Simulation summary

crystal & space group & system & method & surface energy [J/m²] \\
\hline
Ba3Al2GeSi & Imm2 & (100) surface, 10.7 Å film & DFT-r2SCAN & 0.82 \\